Computed values

orthorhombic MgZn2Se2Te (#36)
functional: r2SCAN
calculated band gap: 1.64 eV

beryllium nitride, (10-10) slab, ~7 Å thick, outermost Be replaced by Mg
functional: HISS
calculated band gap: 2.12 eV